Q: What does HSE06+D3(BJ) give for YInS3 (Cmc21)?
A: The theoretical E_gap is 2.88 eV.

Q: What does DFT-PBEsol give for Ca3Ni8In (R3m) (at 20 GPa)?
A: The volume is 12.6 A^3/atom.

Q: What does DFT-PBEsol give for Ba2CN2Cl2 (C2/m) (remark: without LO-TO splitting)?
A: The highest Γ-point phonon frequency is 2018 1/cm.

Q: What does DFT-PBEsol give for CuGa3 (P42/mnm)?
A: The theoretical E_gap is 0.00 eV.

Q: What does DFT-r2SCAN give for La2ScAlO6 (I4/m)?
A: The E_f is -3.76 eV atom⁻¹.

Task: estimate the r2SCAN+rVV10 result for Ti3Ni2Si3Ge (Cm).
Answer: theoretical E_gap 0.00 eV

Q: What does DFT-r2SCAN give for Ga2Sc3N5 (C2/m)?
A: The volume is 10.7 A^3/atom.

Q: What does DFT-PBEsol give for NaScS2 (R-3m) (+3% uniaxial strain along [11-20])?
A: The volume is 20.0 A^3/atom.

Q: What does PET-OMat-S (machine-learned potential) give for Sc5Ag4Al (P4/mmm) (+1.5% biaxial strain in the (100) plane)?
A: The strain energy is 1.583 meV per atom and the average in-plane stress (tensile positive) is 0.869 GPa.

Q: What does DFT-r2SCAN give for C12H12Cl4CuN2 (P-1)?
A: The highest spin moment of any atom is 0.553 Bohr magnetons.

Q: What does HSE06+D3 give for SnH3Cl (Cmc21)?
A: The theoretical smallest valence-to-conduction band gap at the same k-point is 5.907 eV and the hole effective mass (harmonic mean over directions) is 1.658 m_e.

Task: estimate the HLE16 result for Cs2ThI6 (Fm-3m) (remark: doubtful).
Answer: hole effective mass (harmonic mean over directions) 1.780 m_e